Computed values

clean (0001) facet of Co, reaction MoCl5 → MoCl5* (between the inhibitors) at a full inhibitor layer of acetic acid (bound by AcOH → C2H3O2* + ½ H2; 6.8 per nm²), less one molecule per cell,, 1.47 nm² cell, gas at 10 Pa
functional: transition-state theory on rev-vdW-DF2//r2SCAN+rVV10
remark: not checked against measurements; from a constrained structure, not a true saddle; the adsorbed precursor is ionized, so this holds only at about one per cell; the inhibitors move aside, over an unknown barrier; the top may be a constrained point on the way into the layer; with estimated vibrations
Arrhenius activation energy of the reaction from the adsorbed state at 400 °C: 0.27 eV
log10(k/s⁻¹) from the adsorbed state at 400 °C: 10.2
base-10 logarithm of the per-site forward rate in s⁻¹ at 400 °C, assuming no reverse reaction: 4.1

wurtzite GaN with Er on 4.17% of the cation sites, stress-free, one quasi-random Ga46Er2N48 cell, lowest unconstrained path found for polarization reversal in 48 formula units
functional: r2SCAN
remark: not checked against measurements
polarisation switching barrier: 106.5 meV per formula unit

the gas-phase dissociation InMeI2 → InMeI + I
functional: B2GP-PLYP-D3(BJ)//ωB97X-D3(BJ)
remark: not checked against measurements
ΔE_diss(0 K): 2.86 eV

TaN(100) (cubic, clean, distorted), O atom (in OH; bonded to H, and to Ta of the surface) of reacted H2O (split into OH (on Ta) and H (on N)), coverage 0.65 per nm²
functional: r2SCAN on r2SCAN+rVV10 geometries
remark: the thin slab distorts; the surface is metastable, as it has a lower form; other products may be lower
Bader charge on O in the ground state: -1.20 e
Bader atomic charge q(O) in the core-hole final state, hole charge counted: -0.79 e
adsorbate's uptake of Bader electrons in response to core ionisation (overstates the charge transfer): 0.44

OSG (SiCOH) with a Si-CH₂-Si to Si-O-Si ratio of 1:3 (Si₃₂C₁₆O₄₈H₃₂ cell), reaction Si-C + H2O → Si-OH + H-C of one molecule with one Si-C bond, at one 1.84 Å bond picked for a low transition state, with the attacked Si bonded to 2 O and 2 C, and the leaving C to 2 H and 2 Si at angles of 105°, 113° and 122° to the bond, with the molecule beside it, before it reacts
functional: r2SCAN+rVV10
remark: the glass is a bond-switching model
distance of the departing carbon atom from the attacked silicon atom: 1.84 Å
distance between the attacked Si and the O of the molecule: 3.55 Å
distance between the O of the molecule and the transferred H: 0.97 Å
distance between the leaving-group carbon and the transferring hydrogen: 3.74 Å

Si₃₆N₂₂C₂₈H₅₄ model of a-SiCN:H at 39 at% H, reaction Si-N + HF → Si-F + H-N of one molecule with one Si-N bond, at the bond with the lowest transition state found
functional: rev-vdW-DF2 on r2SCAN+rVV10 geometries
remark: barely checked against measurements; the glass is a bond-switching model; probably about 0.2 eV too low, to judge by coupled cluster on molecules; the molecule may have easier ways to react
activation barrier ΔE‡ referenced to the molecule's most stable precursor state at the bond: 0.36 eV

one Au atom on free-standing pristine monolayer InSe
functional: rev-vdW-DF2 on r2SCAN+rVV10 geometries
remark: not checked against measurements; may not be converged
activation energy for penetration of the sheet from its lowest-energy site: 1.43 eV

amorphous indium gallium zinc oxide with an atomic ratio of In:Ga:Zn = 2:1:1, O atom (bonded to 3 In; to 3 In and 1 Ga without the defect; 1.45 Å from the defect) at interstitial H (charge -1; as a hydroxyl; nearest metals Ga at 2.4 Å, In at 2.7 Å, In at 2.7 Å, In at 2.8 Å and In at 2.8 Å)
functional: HSE06 on r2SCAN geometries
remark: such values missed their lab check; a learned potential made the glass; metals trap two of the electrons, and in HSE06 such forms are almost never as stable as charge +1
C_Q(¹⁷O): 3.69 MHz

L12 LuAl₃
functional: r2SCAN + spin-orbit coupling
remark: not checked against measurements
EPC constant λ: 0.240
transport lambda from the Eliashberg transport spectral function, 2∫α²_trF(ω)/ω dω: 0.244
logarithmically averaged phonon energy ħω_log: 23.6 meV

the gas-phase ion-pair formation e⁻ + ZrCpMe3 → ZrCpMe2⁺ + CH3⁻ + e⁻
functional: B2GP-PLYP-D3(BJ)//ωB97X-D3(BJ)
remark: not checked against measurements
Eth (thermochemical, 0 K): 9.00 eV

H-terminated Si₀.₇₅Ge₀.₂₅(001)-(2×1) at the in-plane lattice parameter of Si (−1.0% strain), reaction H* + H* → H2(g) (recombinative desorption) at neighbouring atoms of two dimers in one row (Ge-H and Ge-H), 2.36 nm² cell
functional: rev-vdW-DF2//r2SCAN+rVV10
remark: r2SCAN+rVV10 missed its lab check on barriers; one random arrangement of the alloy
reaction barrier: 1.35 eV
maximum uphill energy along the full pathway through desorption, from any state to any later one: 1.54 eV

gas-phase dissociative ionization e⁻ + Mg(iPr-amd)2 → Mg(iPr-amd) + iPr-amd⁺ (rearranged) + 2 e⁻, iPr-amd: N,N'-diisopropylacetamidinato
functional: B2GP-PLYP-D3(BJ)//ωB97X-D3(BJ)
remark: not checked against measurements
Eth (thermochemical, 0 K): 10.13 eV

H⁻ + SiI dissociation channel of isolated SiHI⁻
functional: ωB97M-V//ωB97X-D3(BJ)
remark: not checked against measurements
0 K dissociation energy: 3.73 eV

elementary step cyclo[CCHCH(O)CHCHCH]* + O* -> cyclo[CCCH(O)CHCHCH]* + OH* on the Mo(321) surface
functional: harmonic transition-state theory on RPBE//rev-vdW-DF2
200 °C forward rate constant per site at unit coverages, log10(k/s⁻¹): 1.4
300 °C forward rate constant per site at unit coverages, log10(k/s⁻¹): 3.5
400 °C forward rate constant per site at unit coverages, log10(k/s⁻¹): 5.0
lg(k_rev/s⁻¹) at 300 °C, site-normalised, unit coverages: 1.0

hexagonal gallium nitride, Sb_{N}, in its lowest form at each charge
functional: HSE06
remark: the spin is unsure; not checked against measurements
E_f(strained) − E_f(unstrained) for q = +2 at EF = E_VBM, hydrostatic ΔV/V0 = -1.5%: 438 meV
E_f(strained) − E_f(unstrained) for q = +2 at EF = E_VBM, hydrostatic ΔV/V0 = +1.5%: -427 meV
strain-induced shift in formation energy under -2% in-plane biaxial strain on (001), q = +2, EF = E_VBM: 807 meV
change in defect formation energy at -1% strain under uniaxial stress along [100] for charge state +2, most favorable orientation, Fermi level at the VBM: 208 meV
change in defect formation energy at +1% strain under uniaxial stress along [100] for charge state +2, most favorable orientation, Fermi level at the VBM: -71 meV

gas-phase proton-transfer reaction Rh(CH₂CHCH₂)(CO)₂ + HI → RhI(CO)₂ + CH₃CHCH₂
functional: transition-state theory with Eckart tunneling on ωB97M-V//ωB97X-D3(BJ)
remark: this method missed its lab check on rates
decadic logarithm of the reaction rate constant in cm³ per molecule per second at 100 °C in the high-pressure limit: -16.9
decadic logarithm of the reaction rate constant in cm³ per molecule per second at 200 °C in the high-pressure limit: -16.3
decadic logarithm of the reaction rate constant in cm³ per molecule per second at 300 °C in the high-pressure limit: -15.9
decadic logarithm of the reaction rate constant in cm³ per molecule per second at 400 °C in the high-pressure limit: -15.6

amorphous Si₃N₄ slab terminated by NH₂ (4.3 nm⁻²) and NH (4.3 nm⁻²), C atom (bonded to 2 H and 2 C; one of 2 alike) of intact adsorbed butanal, coverage 0.86 per nm²
functional: HSE06 ΔSCF on r2SCAN+rVV10 geometries
remark: not checked against measurements; one small patch, and a learned potential made the glass; the surface is metastable, as it has a lower form; at best metastable, as a reacted form is lower
core-level C 1s binding-energy shift (relative to C bonded to 2 H and 2 C in gaseous butanal, 1.52 and 1.52 Å from its heavy neighbours): -1.33 eV

missing O atom with N added, near the boundary of amorphous Al₂O₃ on amorphous InGaZn₄O₇, 1.9 Å into the amorphous Al2O3 from interface 1
functional: TASK
remark: one site in one model; a metastable level in HSE06; the same calculation in HSE06 missed its lab check
(+1/0) charge transition level above the a-InGaZn₄O₇ VBM: 0.70 eV

a bilayer of α-In2Se3-type Ga2Se3 (fourfold side down) on α-In2Se3-type Ga2Se3 (fourfold side up) in AcBbA CbBaC stacking, sites lettered from the bottom, anions in capitals
functional: HSE06 on r2SCAN+rVV10 geometries
remark: not checked against measurements
valence band edge position EV relative to E_vac above the slab (at 0.32 of the path from Γ to M): -6.623 eV
fraction of the VBM state localized on layer 1 from the bottom: 50 %
fraction of the VBM state localized on layer 2 from the bottom: 50 %
CBM at Γ vs. vacuum (top surface): -4.972 eV
CBM weight on layer 1 from the bottom: 50 %
CBM weight on layer 2 from the bottom: 50 %

clean Ge(001)-2×1, reaction 2 Bi (top layer) → Bi2(g) + a dimer vacancy (desorption of a group V dimer) at the two atoms of one dimer (bare Bi and bare Bi), 2.56 nm² cell
functional: RPBE//r2SCAN+rVV10
remark: not checked against measurements; its electronic state is in doubt
energy change of reaction, final state = separated products: 3.26 eV

HfO₂:Cr (Pca2₁, 6.25% cation-site substitution, 1.56% of O sites vacant for charge balance), stress-free, one quasi-random Hf30Cr2O63 cell
functional: PBEsol
remark: not checked against measurements
tr(ε∞)/3: 5.23

(2×1)-reconstructed Si₀.₅Ge₀.₅(100) with each dimer atom capped by one H, Ge2H6 adsorbed, 1.22 nm² cell, gas at 10 Pa
functional: transition-state theory on HSE06-D3(BJ)//r2SCAN+rVV10
remark: not checked against measurements; one random arrangement of the alloy
log10 of the equilibrium site occupancy (fraction of sites) by the intact molecule at 250 °C, neglecting reactions: -7.1

palladium–indium neutral-atom pair in isolation, lowest electronic state found, positive if the In end is positive
functional: scalar-relativistic r2SCAN
permanent dipole moment (PDM) at R = 0.35 Å: -1.13 D
permanent dipole moment (PDM) at R = 0.4 Å: -1.28 D
permanent dipole moment (PDM) at R = 0.45 Å: -1.67 D
permanent dipole moment (PDM) at R = 0.5 Å: -1.09 D
permanent dipole moment (PDM) at R = 0.6 Å: 1.18 D
permanent dipole moment (PDM) at R = 0.7 Å: 1.29 D

zirconium–palladium neutral-atom pair in isolation, lowest electronic state found, spin-unrestricted
functional: scalar-relativistic r2SCAN
total spin squared ⟨S²⟩ at an interatomic distance of 0.3 Å: 2.01
total spin squared ⟨S²⟩ at an interatomic distance of 0.35 Å: 2.01
total spin squared ⟨S²⟩ at an interatomic distance of 0.4 Å: 0.76
total spin squared ⟨S²⟩ at an interatomic distance of 0.45 Å: 1.00
total spin squared ⟨S²⟩ at an interatomic distance of 0.5 Å: 6.01
total spin squared ⟨S²⟩ at an interatomic distance of 0.6 Å: 6.01

bare monoclinic HfO2(-111), surface Hf atom (bonded to 6 O, and to Cl of the adsorbate; 1.4 Å below the adsorbate-free surface's top heavy atom) beside intact adsorbed SiMe3Cl, coverage 0.76 per nm²
functional: r2SCAN ΔSCF on r2SCAN+rVV10 geometries
remark: its lab check passed, but had no case like this; at best metastable, as a reacted form is lower; less sure for a transition metal in a compound
Hf 4f7/2 chemical shift referenced to the substrate's own Hf 4f7/2 line: 0.17 eV
Hf 4f7/2 initial-state shift vs. the substrate line: 0.14 eV
screening component of the substrate-referenced hafnium 4f7/2 binding-energy shift: 0.03 eV

reconstructed, F-bearing fluorinated wurtzite ZnO(101̄0) after substitution of F for O (2.2 O sites per nm², 2 F per site), 1.34 nm² cell
functional: r2SCAN+rVV10
remark: a rebuilt layer, which a real surface needn't reach
number of broken back bonds per cell: 6

reaction Rh(CH3C(O)CHC(CH2)O)(cod)* → Rh(cod)* + CH3C(O)CHC(CH2)O* on Rh(211), cod: 1,5-cyclooctadiene
functional: rev-vdW-DF2
remark: this method missed its lab check
intrinsic activation energy of the surface step, from the adsorbed reactant: 0.75 eV

Sn(OH)₂F–OSn(OH)₃ + H2O (aqueous Sn–O cleavage, SnO₂ cluster model), 3 further explicit waters, in pure water, hydrolysis
functional: ωB97M-V/C-PCM//B3LYP-D4
remark: this method missed its lab check; the metal has fewer neighbors than in many solids, so may react far more easily than its film; the metal may hold too few waters; ωB97M-V's barriers on metals are below measured ones; forms with a further bridge, which can be much lower, were left out
overall free-energy barrier ΔG‡ (25 °C, largest climb from the reactants or any earlier minimum): 38.8 kJ mol⁻¹
lg(k/s⁻¹) per bond from Eyring theory in pure H2O at 25 °C: 6.0

the reaction RuO(PhEt)* → Ru(PhEt)* + O* on Ru(10-15), PhEt: ethylbenzene
functional: rev-vdW-DF2
remark: this method missed its lab check; the barrier may be too low, as DFT didn't follow the whole path
intrinsic activation energy of the surface step, from the adsorbed reactant: 0.20 eV

Al3≡N• dangling bond near the Al₂O₃/Al₀.₂₅Ga₀.₇₅N(0001) interface, 1.1 Å into the Al0.25Ga0.75N from interface 2, the N face, (000-1), of Al0.25Ga0.75N against Al2O3, total charge 0, reaction: N• + H2 → N-H + H
functional: r2SCAN+rVV10
remark: one path at one site in one model; the H2 is bound to the site; the released atom ends up bonded, not free; a doubtful saddle; no saddle lies above both ends; not checked against measurements
energy of the transition state with respect to the neutral dangling bond plus free H₂: 0.39 eV

amorphous indium gallium oxide with an atomic In:Ga ratio of 1:1, O atom (bonded to 2 In and 1 Ga at 1.83 to 2.15 Å), defect-free, quenched sample 4
functional: HSE06 on r2SCAN geometries
remark: such values missed their lab check; a learned potential made the glass
C_Q(¹⁷O): 4.88 MHz

H_O in the Mo(110)/a-Al₂O₃/Mo(110) stack, 8.8 Å from the electrode's outer plane at interface 1, in the amorphous Al2O3, at a site bonded to 3 Al, 8.9×10¹³ per cm²
functional: r2SCAN
remark: one site in one model; the defect moves or rebonds away from this site; includes a wider rearrangement of the stack; a lone defect's would differ; not checked against measurements
defect formation energy at the electrode Fermi level, referenced to H₂ and O₂ molecules: 4.40 eV